Crystal; Symmetry; Method; Remark; Result
GeSb; P-3m1; r²SCAN+rVV10; -; formation energy 0.18 eV/atom
NaSbSe2; R-3m; r2SCAN meta-GGA; without LO-TO splitting; highest zone-center phonon 192 cm-1